Q: What does r2SCAN give for Lu1 Ni1 P1 [I4_1md]?
A: The atomic volume is 15.9 Å3/atom.